[r²SCAN] TaZnAl2 (P4/mmm): E_f = -0.20 eV per atom
[rSCAN] orthorhombic AlAgMoTi (Pmmm) (remark: doubtful: it includes the strain energy of another functional's geometry): E_f = -0.15 eV per atom
[rVV10] orthorhombic LiSbS2 (Pnma): E_f = -0.83 eV per atom
[PET-MAD-S 1.6 (machine-learned potential)] cubic Cu4HfMg (F-43m): E_f = -0.15 eV per atom
[GGA-PBEsol] orthorhombic BeSiN2 (Pna21): E_f = -1.34 eV per atom
[r²SCAN] tetragonal SnZrO4 (I41md): E_f = -2.74 eV per atom
[r²SCAN] tetragonal RuHf2N3 (I4/mmm): E_f = -1.23 eV per atom
[GGA-PBEsol] orthorhombic Mo2WTiSi8 (Pmmm): E_f = -0.55 eV per atom